Computed values

compound, case, theory, remark, "binding energy of the occupied level numbered 7 from the HOMO, degenerate sets counted once [eV]", "binding energy of the occupied level numbered 8 from the HOMO, degenerate sets counted once [eV]", "binding energy of the occupied level numbered 9 from the HOMO, degenerate sets counted once [eV]", "binding energy of the occupied level numbered 10 from the HOMO, degenerate sets counted once [eV]", "binding energy of the occupied level numbered 11 from the HOMO, degenerate sets counted once [eV]", "binding energy of the occupied level numbered 12 from the HOMO, degenerate sets counted once [eV]"
gaseous VH(vinyl)3, name: hydridotrivinylvanadium, G0W0@ωB97X-D3(BJ)//ωB97X-D3(BJ), not checked against measurements, 10.4, 10.4, 11.0, 11.0, 11.1, 13.3